At the SCAN level, SrPd2In [Pmma] shows an electronic DOS in a window of about ±0.2 eV centered on the Fermi energy of 0.384 states/eV per atom. At the SOGGA level, KBaP [F-43m] shows a ΔH_f of -0.63 eV per atom. According to r2SCANh, Zn2Si2PSb2As [C2] (+3% biaxial strain in the (001) plane) has a calculated smallest direct gap of 0.928 eV. At the BEEF-vdW level, Ca3Ta2O3S4 [P63] shows a ΔH_f of -2.18 eV per atom. At the LDA level, Sr5PbSe6 [P-31m] shows a direction-averaged hole mass m_h (harmonic mean) of 0.517 mₑ. At the PBEsol level, WCo5 [Cmmm] (-1.2% biaxial strain in the (001) plane) shows a lattice parameter a of 3.485 angstrom, a lattice parameter b of 10.38 angstrom, a unit-cell edge length c of 3.577 angstrom, a theoretical density of 12.28 g/cc, a mean nearest-neighbor separation of 2.428 angstrom and a minimum distance from Co to its nearest neighbors of 2.387 angstrom. At the PBEsol level, Rb3K2CuAsP [R-3m] (R-3m order with 0% unlike pairs) shows an energy relative to the ordered R3m structure of 0.838 meV atom⁻¹. According to LDA, BaPbRuGe2 [I4mm] has a ΔH_f of -0.33 eV per atom. According to PBEsol, Ca3SeO6 [R-3] has an elastic stiffness constant C13 of 64.20 GPa, an elastic stiffness constant C33 of 212.6 GPa, an elastic stiffness constant C44 of 50.16 GPa, a ν (Hill average) of 0.295, a longitudinal wave velocity of the polycrystalline aggregate of 6.987 km/s and a transverse sound velocity v_t of the polycrystalline aggregate of 3.768 km/s. At the PBEsol level, In2NP [P3m1] shows a calculated band gap E_g of 0.00 eV. According to PBEsol, zinc metasilicate [R32] has a ΔH_f of -2.18 eV per atom. In experiments on ZnSiO3 (phase not stated), the formation enthalpy is -1260 kJ/mol (298 K). According to PBEsol, CsBe4As2P [C2/m] (remark: doubtful: it relaxed to a cell whose proportions differ from the given one's by over 8%) has an electronic DOS in a window of about ±0.2 eV centered on the Fermi energy of 0.074 states/eV per atom. According to PBEsol+D3(BJ), 2H-zinc sulphide (started as wurtzite) has a ΔH_f of -0.88 eV per atom. When ZnS (F-43m) is measured, the formation enthalpy is -205.98 kJ/mol (298 K, more stable of two crystalline forms). According to PET-OMat-S (machine-learned potential), SrPt2Zn3 [P6/mmm] (remark: without LO-TO splitting) has a highest Γ-point phonon frequency of 211 1/cm. According to PBEsol, Rb2NaMnH6 [P-3m1] has an incompressibility of 13 GPa. According to PBEsol, body-centered tetragonal tin [I4/mmm] has a Θ_D (elastic) of 155.6 K. As measured, Sn (white, I41/amd) has a Debye temperature of 199 K (calorimetric).